We ran r2SCAN+rVV10 on a Sn atom (in C6H19N3Sn; bonded to 3 N, and to Si of the surface) of reacted Sn(NMe2)4 (split into C6H19N3Sn (with H from the slab, on Si) and C2H6N (on Si)) on Si(100)(2×1) with 0.5 ML OH and 0.5 ML H paired on each dimer, with OH confined to one side of the row (adsorbed at an areal density of 0.85/nm²) (remark: other products may be lower) and found that its minimum bond distance r<sub>min</sub>(Sn–N) is 2.04 angstrom, its length of the longest tin–nitrogen bond is 2.22 angstrom, its Sn–Si(surf) bond length is 2.63 angstrom and its vertical position with respect to the top non-H surface atom prior to adsorption is 1.2 angstrom.
We ran r2SCAN+rVV10 on a Sn atom (in C6H18N3Sn; bonded to 3 N, and to O of the surface) of the adsorbed product of the step O-H* + Sn(NMe2)4 → O-Sn(NMe2)3* + HNMe2 on α-cristobalite SiO<sub>2</sub>(101) surface with 4.9 single silanol groups per nm² (adsorbed at an areal density of 0.61/nm²) (remark: the product may have lower forms) and found that its minimum bond distance r<sub>min</sub>(Sn–N) is 2.02 angstrom, its length of the longest tin–nitrogen bond is 2.08 angstrom, its Sn–O(surf) bond length is 1.95 angstrom and its vertical position with respect to the top non-H surface atom prior to adsorption is 1.7 angstrom.